Computed values

Task: estimate the r²SCAN result for Si₆C₆H₇ in Cc, no. 9.
Answer: density ρ 2.02 g/cm^3, energy relative to competing phases 49 meV atom⁻¹ and energy of cohesion 4.94 eV per atom

Q: What does r²SCAN give for HfTi₂C₃ in P3̄m1, no. 164?
A: The density ρ is 7.85 g/cm^3, the energy relative to competing phases is 43 meV atom⁻¹, the energy of cohesion is 7.40 eV per atom and the total DOS at the Fermi energy is 0.13 per eV per atom.

Q: What does r²SCAN give for a (010) slab of CsW₂O₆ in Cmmm, no. 65?
A: The work function is 0.5 eV.

Q: What does r²SCAN give for SrZrO₃ (SZO) in R3̄c, no. 167?
A: The density ρ is 5.40 g/cm^3 and the energy of cohesion is 6.79 eV per atom.
Measurements on SrZrO3 (Pnma) find a density of 5.45 g/cm³.

Task: estimate the r²SCAN result for V7Si in I4/mmm (remark: 30% if the elements aren't told apart).
Answer: largest {hkl} Wulff area fraction 16 %

Q: What does r²SCAN give for a (123̄0) slab of ordered Ta₀.₅Nb₀.₅N in P6̄, no. 174?
A: The surface energy γ is 3.0 J/m^2.

Q: What does r²SCAN give for HgZn₁₇PdTe₁₈ in Pmn2₁, no. 31?
A: The V/N is 28 Å³ per atom.

Task: estimate the r²SCAN result for CdAl₂S₄ (cadmium thioaluminate) in Pnma, no. 62.
Answer: density ρ 3.45 g/cm^3, energy relative to competing phases 38 meV atom⁻¹ and energy of cohesion 3.99 eV per atom
In experiments on CdAl2S4 (thiogallate, I-4), the density is 3.06 g/cm³.

Task: estimate the r²SCAN+rVV10 result for a (011̄8) slab of nitratine (sodium nitrate) in R3̄c, no. 167.
Answer: surface energy γ 0.4 J/m^2

Q: What does r²SCAN give for FeCo₂Pt₃ in Cmmm, no. 65?
A: The V/N is 14 Å³ per atom.

Task: estimate the r²SCAN result for LiMg₂Zn₃Be₃ScSe₁₀ in Pm, no. 6.
Answer: density ρ 4.37 g/cm^3, energy relative to competing phases 64 meV atom⁻¹ and energy of cohesion 3.64 eV per atom

Q: What does r²SCAN+U give for PdV2O6 in P-1?
A: The density ρ is 4.91 g/cm^3 and the energy relative to competing phases is 19 meV atom⁻¹.

Q: What does the study of adsorption in HSE06+D4 (starting from r²SCAN's structures) give for a (100) slab of CuGaSiSe₄ in I4̄, no. 82 (slab: large)?
A: The HSE06-D4 adsorption energy of CO is -0.81 eV.

Q: What does r²SCAN+D4 give for AgSbSeS in Pnma, no. 62?
A: The V/N is 25 Å³ per atom.

Task: estimate the r²SCAN result for Al₃RuO₆ in R32, no. 155.
Answer: bulk modulus B 256 GPa

Task: estimate the BEEF-vdW result for RHO-type zeolite SiO2 in Im-3m (remark: with most of the surface rearranged).
Answer: Wulff-averaged surface energy 0.50 J/m^2, largest {hkl} Wulff area fraction 100 %, flatness of the crystal's equilibrium form 1, Wulff shape elongation 1, sphericity (Wulff construction) 0.85 and nanoparticle formation energy (size 5 nm) -2.649 eV per atom
When SiO2 (phase not stated) is measured, the mean surface energy is 0.3 J/m².